Computed values

| Compound | Method | Energy change on segregation from the bulk [eV] | Electron barrier height shift [eV] | Volume increase due to the dopant [Å³] |
|---|---|---|---|---|
| Ga-for-Si substitution in layer 3 of a-Ti₀.₅₀Si₀.₅₀/Si interface sample 1 (site 4, NN: 1 Ti + 4 Si) | r²SCAN (VASP, relaxed) | -1.17 | 0.281 | 1.17 |